DFT results

crystal, space group, case, method, remark, result
"(2×2)-O/Ru(0001) (0.25 ML, hcp hollow)", -, "Si atom (in SiH; bonded to H, and to 3 Ru of the surface) of reacted SiH4 (split into SiH2 (on Ru) and 2 × H (on Ru)), θ = 0.99 nm⁻²", r²SCAN ΔSCF on r²SCAN+rVV10 geometries, not checked against measurements; other products may be lower, "Si 2p3/2 binding energy shift relative to Si bonded to 4 H in gas-phase SiH4, with the work function of the adsorbate-free surface added -2.43 eV; Si 2p3/2 binding-energy shift excluding final-state relaxation, with the pre-adsorption surface work function added (reference: Si bonded to 4 H in gas-phase SiH4) 1.53 eV; core-hole screening part of ΔEB(Si 2p3/2) relative to Si coordinated by 4 H in SiH4(g), with the adsorbate-free work function Φ added -3.96 eV"
NiSi2P3, "Imm2, No. 44", "r²SCAN geometry, a < c < b setting", PBEsol + Boltzmann transport with a constant relaxation time, the same calculation in r2SCAN missed its lab check on Hall coefficients for a constant mean free path; so anisotropic that a polycrystal's value can lie far from the mean, "initial slope dρ_H/dB of the ordinary Hall resistivity for B ∥ a at 295 K (negative if electron-like) 29.9 ×10⁻¹⁰ m³/C; ordinary Hall effect (OHE) coefficient in a weak b-axis magnetic field at 295 K (negative for electrons) 5.33 ×10⁻¹⁰ m³/C; ordinary Hall coefficient R0 in the low-field limit (T = 295 K, H ∥ c, negative for electrons) 5.71 ×10⁻¹⁰ m³/C; 295 K ordinary Hall coeff. (low field, avg. over directions, − for electrons, + for holes) 13.6 ×10⁻¹⁰ m³/C"
gas-phase EI fragmentation pathway POCl + e⁻ → PO + Cl⁺ + 2e⁻, -, -, ωB97M-V//ωB97X-D3(BJ), not checked against measurements, "Eth (thermochemical, 0 K) 16.81 eV"
the aqueous cleavage of the Si-Si bond of Si(SiH3)(OH)2-SiH3 (a cluster model of silicon) by water (helped by F⁻), -, "3 further explicit waters, etchant at 1 mol/L, associative path", DLPNO-CCSD(T)/CBS//B3LYP-D4 plus ωB97M-V/SMD solvation, this method missed its lab check, "Gibbs free energy of the reactant complex relative to the separated reactants at 25 °C 15.0 kJ mol⁻¹; G_rel of the Si–O bond-forming, H-transfer transition state TS1 (25 °C, zero at separated reactants) 77.8 kJ mol⁻¹; Gibbs free energy of the first intermediate (adduct) relative to the separated reactants at 25 °C 71.9 kJ mol⁻¹; G(TS2) − G(separated reactants) for the Si–Si bond-breaking step at 25 °C 74.2 kJ mol⁻¹; ΔG of the second intermediate vs. separated reactants (bond broken, new group bound to the center, 25 °C) 54.6 kJ mol⁻¹; free energy of the third transition state (2 hydrogen transfers) relative to the isolated reactants at 25 °C 56.7 kJ mol⁻¹"
dissociation of Mo(acac)2* into Mo(CH3C(O)CC(CH3)O)(acac)* and H* on the Mo(110) surface, -, acac: acetylacetonate, RPBE//rev-vdW-DF2, this method puts whole depositions too far uphill, "energy change of the surface reaction, each species adsorbed on its own -0.77 eV"
gas-phase dissociative electron attachment e⁻ + SiEt2Cl → SiEtCl⁻ + C2H5, -, -, r²SCAN-D4//ωB97X-D3(BJ), not checked against measurements, "Eth (thermochemical, 0 K) 1.22 eV"
a-WO3 surface (4.1 OH nm⁻²) representing the native oxide of tungsten, -, "inhibitor layer of bis(dimethylamino)dimethylsilane (bound by SiMe2(NMe2)2 + 2 H* → SiC4H13N* + C2H7N), supercell area 1.46 nm², surface density 0.7 molecules per nm²", r²SCAN+rVV10, one patch of a glass that a learned potential made; the first product reacted further, "mean interatomic distance of the Si-O bonds to the surface 1.61 angstrom; mean fragment charge (Bader) for the largest adsorbed piece of a molecule 1.77 e; Δμz of the cell relative to the uninhibited surface, with z along the outward normal and positive meaning positive end outward 1.03 e Å"
non-crystalline In–Ga–Zn oxide with [In]:[Ga]:[Zn] = 4:2:3, -, "O atom (bonded to 1 In and 3 Zn; 2.83 Å from the defect) at an O vacancy (charge 0; the missing O was bonded to 1 In, 1 Ga and 1 Zn; nearest metals Ga at 1.5 Å, In at 1.7 Å, Zn at 2.3 Å, In at 3.2 Å and Zn at 3.4 Å)", DFT (r2SCAN), not checked against measurements; a learned potential made the glass; with the core hole its sign may differ, "initial-state O 1s core-level binding energy shift relative to the O average in the defect-free film 0.16 eV; ΔEB(O 1s, initial state) with respect to the same site in the defect-free cell 0.31 eV"